Simulation summary

compound & space group & case & method & net magnetic moment μ [μB per atom] \\
\hline
orthorhombic NiGaF$_5$ & Immm, No. 71 & - & r²SCANh & 0.29 \\
tetragonal Fe$_2$Pd$_3$Au & P4/mmm, No. 123 & spins alternating (100) planes & OFR2 & 0.00 \\